r2SCAN+rVV10 predicts that LiSbTe₂(10-11) (space group #164) has an IP of 4.72 eV.
r2SCAN predicts that the (100) surface of Sr4Ti3GeO12 (space group P4/mnc) has an IP of 6.40 eV.
r2SCAN+rVV10 gives Ag₃Al₅S₉(001) (space group #5) an IP of 6.10 eV.
PBEsol predicts that MgGeO₃(100) (space group #12) has an IP of 7.91 eV.
r2SCAN predicts that the (100) surface of Ba2(O2)2·H2O (space group Fmm2) has an IP of 4.91 eV.
r2SCAN+rVV10 gives ordered inverse spinel Mg₂SnO₄(110) (space group #91) an IP of 6.03 eV.
r2SCAN+rVV10 gives Be(NO₃)₂(100) (space group #122) an IP of 7.49 eV.
r2SCAN gives MnAl₂GeN₄(110) (space group #31) an IP of 4.38 eV.